{"formula": "Sr-Co-Ga compound SrCo2Ga2", "sg": "P4/nmm, tetragonal", "xc": "PBEsol+SOC", "density of states within about 0.2 eV of the Fermi energy [states/eV per atom]": 0.647}
{"formula": "Hf-Rh-Au-Al compound Hf3RhAu2Al3", "sg": "P-62m, hexagonal", "xc": "PET-MAD-S 1.6 (machine-learned potential)", "compression modulus [GPa]": 147}
{"formula": "Ti3Fe8Al", "sg": "R3m", "case": "neutral Ti vacancy (next to 12 Fe and 4 Ti), 36-atom cell, from the pure elements", "xc": "r2SCAN", "remark": "doubtful: it includes the strain energy of another functional's geometry", "formation energy E_f [eV]": 3.61}
{"formula": "BaRu2O6", "sg": "P-31m", "case": "(11-20) surface, 10.6 Å film", "xc": "r2SCAN", "E_surf [J m-2]": 0.58}
{"formula": "Pt16BiSb (platinum bismuth antimonide)", "sg": "C2/m, monoclinic", "xc": "WC", "remark": "doubtful: it includes the strain energy of another functional's geometry", "mixing energy relative to Pt8Sb and Pt8Bi in the I4/mmm structure [meV atom⁻¹]": 0.846}
{"formula": "La-Pt-Bi compound LaPtBi", "sg": "P63mc, hexagonal", "case": "(11-20) face, film thickness 7.1 Å", "xc": "HSE06", "EA [eV]": 3.56}
{"formula": "Ba3PbO5 (barium lead oxide)", "sg": "P-43m, cubic", "xc": "HSE06", "lattice parameter a [Å]": 5.757, "ρ_calc [g cm⁻³]": 6.084, "mean nearest-neighbor separation [Å]": 2.348, "average distance between Ba and its 6 nearest neighbours [Å]": 2.743}
{"formula": "GaCd2AgS2Se2", "sg": "Pm, monoclinic", "case": "Al at the Ga position, 1/4 substitution", "xc": "r2SCAN+SOC", "remark": "doubtful: it includes the strain energy of another functional's geometry", "substitution energy [eV]": -0.87}
{"formula": "Mo3N2 (molybdenum nitride)", "sg": "R-3m, rhombohedral", "case": "(10-11) face, film thickness 9.8 Å", "xc": "PBEsol", "electron work function [eV]": 4.57}
{"formula": "Dy-Cu-Sn compound DyCuSn", "sg": "P63mc, hexagonal", "xc": "TASK", "magnetic moment per atom [Bohr magnetons per atom]": 1.65}
{"formula": "stannite SnHgCu2Se4", "case": "Cr at the Cu position, 1/8 substitution", "xc": "HSE06", "remark": "doubtful: the moment doesn't fit the electron count, so bands are partly filled on this k-mesh", "calculated HOMO-LUMO gap [eV]": 0.000, "net spin magnetisation per cell [Bohr magnetons]": 4.75, "maximum site-projected spin moment [Bohr magnetons]": 3.988}
{"formula": "W3MoMn8", "sg": "P3m1", "case": "neutral W-on-Mn antisite (site 1 of 4), 36-atom cell", "xc": "r2SCAN", "density of states within about 0.4 eV of the Fermi energy [states/eV per atom]": 1.199}
{"formula": "Sr2VN3 (strontium vanadium nitride)", "sg": "C2/c, monoclinic", "xc": "PBEsol+DMFT", "maximum dynamically screened moment of a d shell in the paramagnetic state [Bohr magnetons]": 0.000, "maximum equal-time d-shell moment [Bohr magnetons]": 1.606}
{"formula": "Co3IrGa4", "sg": "Pmmm", "xc": "r2SCAN", "magnetic moment per atom [Bohr magnetons per atom]": 0.22}
{"formula": "Pd-Ag-Cu compound Pd3AgCu2", "sg": "P4/mmm, tetragonal", "case": "neutral Cu-on-Pd antisite defect (8-fold site), simulation box of 24 atoms", "xc": "AM05", "density of states within about 0.4 eV of the Fermi energy [states/eV per atom]": 0.822}
{"formula": "HfSeHBr", "case": "neutral Hf vacancy in a sheet, 36-atom cell, from the pure elements", "xc": "r2SCAN+SOC", "formation energy E_f [eV]": 7.84}
{"formula": "Cu-Al compound Cu3Al", "sg": "P63/mmc, hexagonal", "case": "(10-10) face, film thickness 8.9 Å", "xc": "optB86b-vdW", "density of states within about 0.2 eV of the Fermi energy [states/eV per atom]": 0.298}
{"formula": "ordered PbSn2Se2.5Te0.5", "sg": "P3m1, trigonal", "xc": "r2SCAN", "calculated largest gap near EF [eV]": 0.355, "calculated HOMO-LUMO gap [eV]": 0.355}
{"formula": "ordered BaSe0.5Te0.5", "sg": "R-3m, rhombohedral", "case": "(11-20) face, film thickness 14.3 Å", "xc": "PBEsol+D3", "EA [eV]": 1.76}
{"formula": "HfWO5 (hafnium tungsten oxide)", "sg": "C2/m, monoclinic", "case": "neutral O vacancy (next to 2 Hf and 1 W), simulation box of 28 atoms", "xc": "r2SCAN", "calculated largest gap near EF [eV]": 1.587, "calculated HOMO-LUMO gap [eV]": 0.625}
{"formula": "Mn-Rh-In compound MnRh2In", "sg": "P4/mmm, tetragonal", "case": "neutral Rh-on-In antisite defect, (001) biaxial strain ε = -1%, 32-atom cell, relative to the pure elements", "xc": "r2SCAN", "formation energy E_f [eV]": 1.93}
{"formula": "RbNbCl6 (rubidium niobium chloride)", "sg": "R-3, rhombohedral", "case": "(11-20) face, film thickness 9.4 Å", "xc": "HSE06", "EA [eV]": 4.86}
{"formula": "LaY2IrO7", "sg": "Cmcm", "xc": "r2SCAN-L", "density of states within about 0.4 eV of the Fermi energy [states/eV per atom]": 0.276, "spin polarization near the Fermi level [%]": -46.80, "maximum site-projected spin moment [Bohr magnetons]": 1.100}
{"formula": "Ca2Cu3NiAs4 (calcium copper nickel arsenide)", "sg": "P-4m2, tetragonal", "case": "neutral Cu vacancy (5-fold site), 30-atom supercell, elemental reference states", "xc": "PBEsol", "formation energy E_f [eV]": 0.27}